DFT results

crystal, symmetry, case, functional, remark, result
SnZnNi₆, #187, "neutral Zn on the Ni site (site 1 of 2), supercell of 24 atoms", r2SCAN, doubtful, degree of spin polarisation around E_F -22.97 %; cell spin magnetic moment 2.258 μB
GaRh₂V, #139, -, PBEsol, -, elastic stiffness coefficient c12 208.2 GPa; elastic stiffness coefficient c13 199.0 GPa; elastic stiffness coefficient c33 330.2 GPa; elastic stiffness coefficient c44 89.60 GPa; largest local magnetic moment (spin contribution) 0.213 μB; polycrystalline Poisson's ratio ν (Hill average) 0.345
NiHf₂C, #63, "(001) face, 10.1 Å thick film", r2SCAN, -, density of states within about 0.2 eV of the Fermi energy 0.526 states/eV per atom
B₅P₂AsSb₂, #160, "Bi-on-Sb substitution (site 2 of 2), substitution level 1/6", r2SCAN, -, energy of substitution 1.28 eV
Sn₂Ge₃S₂Se₃, #8, "(010) face, 7.9 Å thick film", WC, -, calculated lowest direct band-gap energy E_dir 0.871 eV
TaLaBa₂O₆, #148, "P-on-O substitution, substitution level 1/18", HSE06, "doubtful: the run may have ended in a false, metastable or unconverged electronic or spin state", calculated largest gap near E_F 1.426 eV; calculated ε(lowest unoccupied) − ε(highest occupied) 0.000 eV; cell spin magnetic moment 0.500 μB; largest local magnetic moment (spin contribution) 0.264 μB
Ir₃V, #221, -, SCAN+rVV10, -, density of states within about 0.4 eV of the Fermi energy 0.572 states/eV per atom
ordered Sn₀.₃₇₅Ge₀.₀₆₂₅Si₀.₅₆₂₅, #8, "B-on-Si substitution (site 8 of 9), substitution level 1/27", r2SCAN, -, a-axis length 7.127 angstrom; unit cell dimension b 4.116 angstrom; cell length c 27.40 angstrom; ⟨d⟩ from the doped site to its 4 NNs 2.178 angstrom; atomic volume change ΔΩ/Ω_0 -1.823 %
ordered Sc₀.₈₇₅Ga₀.₁₂₅N, #12, -, optB88-vdW, -, calculated largest gap near E_F 0.280 eV; calculated ε(lowest unoccupied) − ε(highest occupied) 0.280 eV
CuCo₅, #187, "(112̄0) face, 7.4 Å thick film", HSE06, "doubtful: the run may have ended in a false, metastable or unconverged electronic or spin state", vacuum work function 4.30 eV
Hf4NO, P21/c, -, r2SCAN, -, density of states within about 0.4 eV of the Fermi energy 0.410 states/eV per atom
Bi₄PdRh, #123, "Cd-on-Bi substitution, substitution level 1/16", r2SCAN, -, a-axis length 4.743 angstrom; cell length c 6.748 angstrom; ⟨d⟩ from the doped site to its 10 NNs 3.137 angstrom; atomic volume change ΔΩ/Ω_0 -1.112 %
Pt4Ag, -, "(101) film, about 10 Å thick ({531} on the underlying cubic axes), with Ni for the outermost Pt", PBEsol, -, magnetization M 0.21 μB/atom
FeCa₂O₃Br, #129, -, r2SCAN+rVV10, not the ground state, volume 15.3 Å^3/atom
Au₂NiLa, #63, "(001) face, 15.0 Å thick film", vdW-DF3-opt2, -, density of states within about 0.2 eV of the Fermi energy 0.486 states/eV per atom
WNb₃Ta₄, #123, "neutral vacancy on the W sublattice, supercell of 32 atoms", OFR2, -, density of states within about 0.4 eV of the Fermi energy 1.267 states/eV per atom
TiMo8, I4/mmm, -, r2SCAN+rVV10, -, density of states within about 0.4 eV of the Fermi energy 0.538 states/eV per atom
Ga₆NiCo₅, -, "thin (010)-oriented layer, roughly 12 Å in thickness, a {110} face of the cubic parent, outermost cobalt substituted with iron", PBEsol, -, density of states within about 0.2 eV of the Fermi energy 0.825 states/eV per atom; degree of spin polarisation around E_F -43.50 %; largest local magnetic moment (spin contribution) 1.872 μB
Cu₃Ag₂F₈, #12, "(110) face, 15.3 Å thick film", PBEsol+U, -, magnetization M 0.23 μB/atom
Al₅Co₄Nb, #123, "(110) face, 8.0 Å thick film", optB86b-vdW, -, density of states within about 0.2 eV of the Fermi energy 0.709 states/eV per atom
RuPt8, I4/mmm, -, PBEsol, -, enthalpy of formation 0.02 eV atom⁻¹
ordered YGa₀.₇₅Al₀.₂₅, #25, "neutral vacancy on the Ga sublattice (site 3 of 3), 32-atom host supercell, chemical potentials taken from the elemental phases", PBEsol, -, formation energy 2.37 eV
Pb₂K₂O₃, #199, "F-on-O substitution, substitution level 1/12", r2SCAN, -, a-axis length 8.448 angstrom; ⟨d⟩ from the doped site to its 2 NNs 2.538 angstrom; atomic volume change ΔΩ/Ω_0 -0.080 %
ordered HfS₁.₅Se₀.₅, #6, "two-dimensional crystal, 1-layer slab", optB88-vdW, doubtful, electron affinity 5.29 eV